First-principles data

rev-vdW-DF2 gives the transition state for diffusion of F into the Al-terminated θ-CuAl2(001) surface (F areal density 1.4 × 10¹⁴ cm⁻², lowest-energy subsurface site no deeper than 2.15 Å ↔ lowest-energy site at 2.15–5 Å depth) a maximum host-atom displacement of 0.64 Å and an energy penalty for host lattice deformation of 0.99 eV.